Computed values

trigonal GaAl2As3 (P3m1, No. 156) | PET-OMat-S (machine-learned potential) | bulk modulus: 64 GPa